{"formula": "HT-clinoenstatite MgSiO3", "case": "at a pressure of 2.5 GPa", "xc": "PET-OMat-S (machine-learned potential)", "ΔH relative to Cm [meV per atom]": -327.5}
{"formula": "trigonal CuZnO2", "sg": "P3m1", "case": "at a pressure of 12 GPa", "xc": "r²SCAN+rVV10", "remark": "doubtful: it includes the strain energy of another functional's geometry", "ΔH relative to Cm [meV per atom]": -11.80}